First-principles data

crystal, space group, method, result, observed
VAu7, Fm-3m, r2SCAN, magnetization 0.29 T; spin polarization P at the Fermi energy 24 %, -
TlPuV2O8, C2/m, r2SCAN, magnetization 0.16 T, -
Sc3Zr2, C2/m, r2SCAN, magnetization 0.13 T; spin polarization P at the Fermi energy -2 %, -
ScZrFe2, P4/mmm, r2SCAN, magnetization 0.46 T; spin polarization P at the Fermi energy -52 %, -
LiCaUF8, I-4, r²SCAN+U, magnetization 0.078 T, -
GdY3V4O16, C222, r2SCAN, magnetization 0.25 T, -
FePd3, R-3m, r2SCAN, magnetization 0.83 T; spin polarization P at the Fermi energy -55 %, "FePd3 (Cu3Au type, Pm-3m): saturation moment per atom 1.09 μB (0 K, ordered state)"
FeCoPt, Imm2, r2SCAN, magnetization 1.62 T; spin polarization P at the Fermi energy -43 %, -
Li5NiMn2O8, C2/m, r²SCAN+U, magnetization 0.62 T, -
CsNpV2O8, C2/m, r2SCAN, magnetization 0.097 T, -
AgCuRhO4, Imma, r²SCAN+U, magnetization 0.14 T; spin polarization P at the Fermi energy -90 %, -
barium vanadium sulfide, Pnma, r2SCAN, magnetization 0.098 T, -
CaNi5, P6/mmm, r2SCAN, magnetization 0.37 T; spin polarization P at the Fermi energy -69 %, -
CoZr4S8, C2/m, r2SCAN, magnetization 0.075 T; spin polarization P at the Fermi energy -11 %, -
Fe2Ni2PdPt2, C2/m, r2SCAN, magnetization 1.12 T; spin polarization P at the Fermi energy -70 %, -
Ag3PdF8, R-3m, r2SCAN, magnetization 0.071 T; spin polarization P at the Fermi energy -100 %, -